1. the reaction Mo(C6H6)2* → Mo(cyclo[CCHCHCHCHCH])(C6H6)* + H* on Mo(110) precovered with 11.4 O per nm², 1.75 nm² cell: harmonic transition-state theory on RPBE//rev-vdW-DF2 (remark: the layer rearranges into a higher form than its reference, and a lower one may exist; the layer has a lower arrangement that the search missed; the barrier may be too high, as the path starts above the reactants' lowest state) log₁₀(k_−1/s⁻¹), reverse step, per site with θ = 1 for each reacting adsorbate, T = 300 °C 1.5
2. decomposition of Si3H8* to SiH3SiH2* + SiH3* on the Si-terminated (10-11) facet of hexagonal-phase MoSi2: harmonic transition-state theory on r²SCAN+rVV10//rev-vdW-DF2 (remark: the same calculation in rev-vdW-DF2 missed its lab check on barriers; a bond is so stretched that an adsorbate may be little more than its pieces; a lower path, on which other bonds change too, may exist; further bonds break past the saddle) log₁₀(k_−1/s⁻¹), reverse step, per site with θ = 1 for each reacting adsorbate, T = 300 °C -10.6